CoNiO4Ru (space group Imma, No. 74) by r2SCAN+U => magnetic moment 0.43 μB/atom
Ca2FeLaNb2NiO12Sr (space group Cc, No. 9) by r²SCAN => magnetic moment 0.00 μB/atom
Cu4O4V (space group C2/m, No. 12) by r2SCAN+U (remark: the magnetic order is undecided) => magnetic moment 0.22 μB/atom
FeOBr (space group Pmmn) by r2SCAN+U+rVV10 => magnetic moment 0.00 μB/atom
Ga2Se3 (space group P3m1) by r2SCAN+rVV10 => magnetic moment 0.00 μB/atom
Fe2I3Te (space group Cm, No. 8) by r2SCAN+U+rVV10 (remark: the magnetic order is undecided) => magnetic moment 0.00 μB/atom
Mg5V3O8 (space group R-3m) by r2SCAN+U => magnetic moment 0.00 μB/atom
Mg3Mo2O6 (space group C2/c, No. 15) by r2SCAN+U => magnetic moment 0.00 μB/atom
MnAl2 (space group P4/nmm) by r²SCAN => magnetic moment 0.00 μB/atom
N5WY3 (space group P63mc, No. 186) by r²SCAN => magnetic moment 0.00 μB/atom
AgSb2TaTe6 (space group P21/m, No. 11) by r2SCAN+rVV10 (remark: the magnetic order is undecided) => magnetic moment 0.08 μB/atom
GeNV2 (space group P63/mmc, No. 194) by r²SCAN => magnetic moment 0.00 μB/atom
PmP2O6Br (space group P43212) by r²SCAN (remark: 4f moments left out) => magnetic moment 0.00 μB/atom
CsPaSe3 (space group Pm-3m, No. 221) by HSEsol => magnetic moment 0.00 μB/atom
Al8BeCu23 (space group Fm-3m, No. 225) by r²SCAN => magnetic moment 0.00 μB/atom
Bi2Te5V (space group P-1, No. 2) by r2SCAN+rVV10 (remark: the magnetic order is undecided) => magnetic moment 0.20 μB/atom
MnN4PrZn3 (space group Pm, No. 6) by r²SCAN (remark: 4f moments left out; the magnetic order is undecided) => magnetic moment 0.19 μB/atom
Cr3GaC (space group Pm-3m) by r²SCAN => magnetic moment 1.48 μB/atom
Ag4O12Sb3Ta (space group R3m, No. 160) by r²SCAN => magnetic moment 0.00 μB/atom
Al2O6RuV (space group R3, No. 146) by r2SCAN+U => magnetic moment 0.10 μB/atom
BiFeNi2 (space group Fm-3m, No. 225) by r2SCAN+rVV10 => magnetic moment 0.94 μB/atom
BiRhRuO6 (space group P312) by r2SCAN+rVV10 => magnetic moment 0.22 μB/atom
Cd2O3Sr (space group C2/m, No. 12) by r²SCAN => magnetic moment 0.00 μB/atom
C33Os14Ta38 (space group P-3, No. 147) by GGA-PBEsol => magnetic moment 0.00 μB/atom
O10Rh3V2 (space group P42/mnm, No. 136) by r2SCAN+rVV10 => magnetic moment 0.00 μB/atom
Mn6WO12 (space group R-3) by HSE => magnetic moment 0.00 μB/atom
AlAs4GaMgSn (space group Pc, No. 7) by r2SCAN+rVV10 => magnetic moment 0.00 μB/atom
CoSiZn2 (space group F-43m, No. 216) by r²SCAN => magnetic moment 0.00 μB/atom
PoTeSe (space group P213) by rev-vdW-DF2 => magnetic moment 0.00 μB/atom
F2NbSe (space group P4/nmm, No. 129) by r2SCAN+rVV10 => magnetic moment 0.00 μB/atom
Ba3IrO5 (space group Immm) by r²SCAN => magnetic moment 0.00 μB/atom
Al2Ge2Mn6Ti3 (space group R-3m, No. 166) by GGA-PBEsol (remark: the magnetic order is undecided) => magnetic moment 0.30 μB/atom